DFT results

Task: estimate the DFT-PBEsol result for Hf₄AgZnAl₆ [C2/m] (+3% shear strain between [010] and [100]).
Answer: mean nearest-neighbor separation 2.733 Å, smallest first-neighbour distance of hafnium 3.018 Å and maximum distance from Hf to its first-shell neighbors 3.294 Å

Q: What does DFT-PBE give for B20 CoSi [P213] (+1% biaxial strain in the (001) plane, other dimensions held)?
A: The mean nearest-neighbor separation is 2.327 Å, the smallest first-neighbour distance of cobalt is 2.327 Å and the maximum distance from Co to its first-shell neighbors is 2.746 Å.

Task: estimate the DFT-PBEsol result for Ge₂SnSiO₈ [Immm] (-2.4% biaxial strain in the (010) plane, other dimensions held).
Answer: mean nearest-neighbor separation 1.822 Å, smallest first-neighbour distance of tin 1.951 Å and maximum distance from Sn to its first-shell neighbors 2.003 Å

Task: estimate the DFT-PBE result for LaScSi₂O₇ [C2] (on the lattice of LuScSi2O7).
Answer: mean nearest-neighbor separation 1.721 Å and ⟨d⟩ from the La site to its 6 NNs 2.382 Å

Task: estimate the DFT-PBE result for natrite (Na₂CO₃) (+1.5% biaxial strain in the (001) plane, other dimensions held).
Answer: mean nearest-neighbor separation 1.702 Å, smallest first-neighbour distance of oxygen 1.303 Å and maximum distance from O to its first-shell neighbors 1.304 Å

Task: estimate the DFT-PBE result for cubic BaTiO₃ [Pm3̄m] (+2% uniaxial strain along [001], other dimensions held).
Answer: mean nearest-neighbor separation 2.188 Å, smallest first-neighbour distance of oxygen 2.014 Å and maximum distance from O to its first-shell neighbors 2.054 Å

Task: estimate the DFT-PBE result for Hf₃ZrO₈ [Amm2] (+1.6% biaxial strain in the (001) plane, other dimensions held).
Answer: mean nearest-neighbor separation 2.080 Å, smallest first-neighbour distance of oxygen 2.075 Å and maximum distance from O to its first-shell neighbors 2.093 Å

Task: estimate the DFT-PBE result for MoGeSi [I4mm] (+4.5% uniaxial strain along [110], other dimensions held).
Answer: mean nearest-neighbor separation 2.633 Å, smallest first-neighbour distance of molybdenum 2.643 Å and maximum distance from Mo to its first-shell neighbors 2.777 Å

Task: estimate the DFT-PBEsol result for MnZn₃ [P4/mmm] (+1.6% biaxial strain in the (001) plane, other dimensions held).
Answer: mean nearest-neighbor separation 2.639 Å, smallest first-neighbour distance of manganese 2.639 Å and maximum distance from Mn to its first-shell neighbors 2.728 Å

Task: estimate the DFT-PBEsol result for SrMgSe₂ [R3̄m] (+1.5% biaxial strain in the (0001) plane, other dimensions held).
Answer: mean nearest-neighbor separation 2.887 Å, smallest first-neighbour distance of strontium 3.074 Å and maximum distance from Sr to its first-shell neighbors 3.074 Å

Q: What does DFT-PBEsol give for ScVZn2 [P4/mmm] (+3.6% shear strain between [100] and [001])?
A: The mean nearest-neighbor separation is 2.660 Å, the smallest first-neighbour distance of vanadium is 2.612 Å and the maximum distance from V to its first-shell neighbors is 2.666 Å.

Q: What does DFT (LDA) give for PbTiO₃ [P4mm] (+3.6% biaxial strain in the (001) plane, other dimensions held)?
A: The mean nearest-neighbor separation is 2.018 Å, the smallest first-neighbour distance of oxygen is 1.770 Å and the maximum distance from O to its first-shell neighbors is 2.021 Å.

Task: estimate the DFT-r2SCAN result for a two-dimensional crystal of Mo₂SSe₃ (-0.75% biaxial strain in its plane).
Answer: mean nearest-neighbor separation 2.463 Å, z_max − z_min of the atomic positions 3.381 Å, smallest first-neighbour distance of molybdenum 2.399 Å and maximum distance from Mo to its first-shell neighbors 2.535 Å

Q: What does DFT-r2SCAN give for HfWO₅ [Pm] (+1.2% shear strain between [010] and [001])?
A: The mean nearest-neighbor separation is 1.890 Å, the smallest first-neighbour distance of oxygen is 1.758 Å and the maximum distance from O to its first-shell neighbors is 2.112 Å.

Q: What does DFT-PBE give for PtAgCu₂ [R3̄m] (+1.6% uniaxial strain along [0001], other dimensions held)?
A: The mean nearest-neighbor separation is 2.717 Å, the smallest first-neighbour distance of platinum is 2.686 Å and the maximum distance from Pt to its first-shell neighbors is 2.768 Å.

Q: What does DFT-r2SCAN give for Mg₃Na₂P₂S [P4/mmm] (on the lattice of Mg3Ag2P2S)?
A: The mean nearest-neighbor separation is 2.563 Å and the ⟨d⟩ from the Na site to its 12 NNs is 2.901 Å.

Task: estimate the DFT-PBEsol result for ScGa2N3 [P3m1] (on the lattice of ScIn2N3).
Answer: mean nearest-neighbor separation 2.092 Å and ⟨d⟩ from the Ga site to its 4 NNs 2.118 Å

Q: What does DFT (LDA) give for Ti₃Nb₂N₅ [R3̄m] (+3.6% shear strain between [11-20] and [0001])?
A: The mean nearest-neighbor separation is 2.077 Å, the smallest first-neighbour distance of niobium is 2.145 Å and the maximum distance from Nb to its first-shell neighbors is 2.208 Å.

Q: What does rev-vdW-DF2 give for Sn8S3Se3Te2 [Pm] (+3% uniaxial strain along [100], other dimensions held)?
A: The mean nearest-neighbor separation is 2.752 Å, the smallest first-neighbour distance of selenium is 2.771 Å and the maximum distance from Se to its first-shell neighbors is 2.823 Å.

Q: What does DFT-r2SCAN give for galena (PbS) [Fm-3m] (+2.4% uniaxial strain along [001], other dimensions held)?
A: The mean nearest-neighbor separation is 2.984 Å, the smallest first-neighbour distance of lead is 2.984 Å and the maximum distance from Pb to its first-shell neighbors is 3.055 Å.

Q: What does DFT-PBEsol give for HfNb₂CN₂ [Imm2] (+2.4% uniaxial strain along [010], other dimensions held)?
A: The mean nearest-neighbor separation is 2.211 Å, the smallest first-neighbour distance of carbon is 2.178 Å and the maximum distance from C to its first-shell neighbors is 2.255 Å.

Q: What does DFT-r2SCAN give for a two-dimensional crystal of WMoS₄ (+1% biaxial strain in its plane)?
A: The mean nearest-neighbor separation is 2.413 Å, the z_max − z_min of the atomic positions is 3.096 Å, the smallest first-neighbour distance of tungsten is 2.407 Å and the maximum distance from W to its first-shell neighbors is 2.418 Å.

Task: estimate the DFT-PBE result for a two-dimensional crystal of BiSbTe₃.
Answer: mean nearest-neighbor separation 3.081 Å, z_max − z_min of the atomic positions 7.493 Å, length of lattice vector a 4.372 Å and average first-shell bond length around the Te site 3.146 Å

Task: estimate the DFT (LDA) result for CuFeV₄O₁₂ [P1̄] (+1% uniaxial strain along [100], other dimensions held).
Answer: mean nearest-neighbor separation 1.721 Å, smallest first-neighbour distance of oxygen 1.640 Å and maximum distance from O to its first-shell neighbors 2.004 Å

Q: What does DFT-PBE give for W2TeO9 [Cmmm] (+3% shear strain between [100] and [001])?
A: The mean nearest-neighbor separation is 1.917 Å, the smallest first-neighbour distance of tungsten is 1.915 Å and the maximum distance from W to its first-shell neighbors is 1.920 Å.

Task: estimate the DFT-PBE result for LiPb [Fd3̄m] (on the lattice of LiIn).
Answer: mean nearest-neighbor separation 2.986 Å and ⟨d⟩ from the Pb site to its 8 NNs 2.986 Å

Q: What does DFT-PBEsol give for FePtNi2 [R-3m] (+1% uniaxial strain along [0001], other dimensions held)?
A: The mean nearest-neighbor separation is 2.495 Å, the smallest first-neighbour distance of nickel is 2.458 Å and the maximum distance from Ni to its first-shell neighbors is 2.668 Å.

Task: estimate the DFT-PBE result for CoPtAl₂ [P4/mmm] (on the lattice of CoNiAl2).
Answer: mean nearest-neighbor separation 2.455 Å and ⟨d⟩ from the Pt site to its 8 NNs 2.567 Å

Q: What does DFT-PBEsol give for KSc2AgS4 [P2/m] (on the lattice of KSc2AgSe4)?
A: The mean nearest-neighbor separation is 2.724 Å and the average first-shell bond length around the S site is 2.779 Å.

Task: estimate the DFT-PBEsol result for In4Ga2P3Sb3 [P3m1] (on the lattice of In4Al2P3Sb3).
Answer: mean nearest-neighbor separation 2.566 Å and ⟨d⟩ from the Ga site to its 4 NNs 2.606 Å

Task: estimate the DFT-PBEsol result for ZrOSe [P4̄m2] (on the lattice of ZrOS).
Answer: mean nearest-neighbor separation 2.245 Å and ⟨d⟩ from the Se site to its 2 NNs 2.487 Å

Q: What does DFT-PBEsol give for Cd₄SiS₆ [Cc] (+1.8% shear strain between [010] and [100])?
A: The mean nearest-neighbor separation is 2.338 Å, the smallest first-neighbour distance of sulfur is 2.116 Å and the maximum distance from S to its first-shell neighbors is 2.539 Å.